Simulation summary

| compound | system | method | remark | N–H interatomic distance, q = 0 [Å] | harmonic N-H stretch wavenumber, charge state 0 [1/cm] | anharmonic N–H stretch-mode frequency at charge state 0 [1/cm] | harmonic N–D stretching frequency, charge state 0 [1/cm] | N-D local vibrational mode (LVM) frequency with anharmonic correction, charge state 0 [1/cm] |
|---|---|---|---|---|---|---|---|---|
| Ga vacancy plus 3 H near the interface of Al₂O₃ on GaN(0001) | 3.4 Å into the GaN from interface 1, the Ga face, (0001), of GaN against Al2O3 | r2SCAN meta-GGA | one site in one model; this method missed its lab check | 1.021 | 3390 | 3213 | 2477 | 2382 |